Simulation summary

r²SCAN+rVV10 predicts that wurtzite AlN with B on 25% of the cation sites, with the dopants confined to every second basal plane (stress-free, Al36B12N48 cell, lowest unconstrained path found for polarization reversal in 48 formula units) (remark: not checked against measurements) has an energy barrier for polarization reversal of 69.5 meV per formula unit.
HSE06 on r²SCAN+rVV10 geometries gives polar orthorhombic (Pca21) ZrO2 with Si on 6.25% of the cation sites ((001) film at -1% biaxial strain, one quasi-random Zr30Si2O64 cell, uniform polarization reversal through the tetragonal structure) (remark: not checked against measurements) an energy barrier for polarization reversal of 30.3 meV per formula unit.
DFT (LDA) predicts that wurtzite Al0.75Sc0.25N with 2.08% Lu on the cation sublattice (no applied stress, one quasirandom Al35Sc12LuN48 supercell, lowest-energy route found for polarity inversion of 48 f.u., path unconstrained) (remark: not checked against measurements) has an energy barrier for polarization reversal of 74.5 meV per formula unit.
DFT (r2SCAN) gives polar orthorhombic (Pca21) Hf0.5Zr0.5O2 with Ga on 18.8% of the cation sites and compensating vacancies on 4.69% of the O sites (stress-free, one quasi-random Hf13Zr13Ga6O61 cell, lowest unconstrained path found for polarization reversal in 32 formula units) (remark: not checked against measurements) an energy barrier for polarization reversal of 80.9 meV per formula unit.